## zinc-blende GaAs (F-43m), Mg on Ga's site next to interstitial H, charge -1, spin 1/2, about Cs symmetry, nucleus: As with 1 H at 1.71 Å, 3 Ga at 2.45 to 2.57 Å and 1 Mg at 2.58 Å, 1.71 Å from the atom with the most spin
r2SCAN on HSE06 geometries results
remark: this charge is never the stable one; not fully relaxed
⁷⁵As nuclear quadrupole coupling constant: 111 MHz
local spin population from Voronoi analysis: 0.118 electrons